First-principles data

monoclinic Cs4H2IBr (space group P2/m) | r²SCAN+rVV10 shifted to the HSE06 gap | refractive index at long wavelengths: 1.68 | electronic permittivity: 2.83 | refractive index at 589 nm: 1.72 | birefringence at long wavelengths: 0.017 | birefringence at 589 nm: 0.020 | Abbe number: 24
ludwigite-type Cu2FeO2(BO3) | r²SCAN+U | energy of formation: -1.57 eV/atom
ScZrRu (space group Cmcm) | r²SCAN | interband ε2 (3 eV): 16 | interband ε2 (5 eV): 12
Ag2Zn9Al (space group P4/mmm) | r²SCAN | permittivity at 633 nm (ε1): -32 | permittivity at 633 nm (ε2): 12